| Crystal | Space group | Method | Compression modulus [GPa] | measured |
|---|---|---|---|---|
| Sr2NiCuGe4 | Amm2 | r2SCAN | 72 | - |
| 2H-TaSe₂ | - | r2SCAN+rVV10 | 46 | TaSe2 (phase not stated): bulk modulus = 44 GPa |
| Cu(O₂)(SeO₃) | #19 | r2SCAN | 16 | - |
| ordered Hf₀.₅Zr₀.₅Pd | #38 | r2SCAN | 153 | - |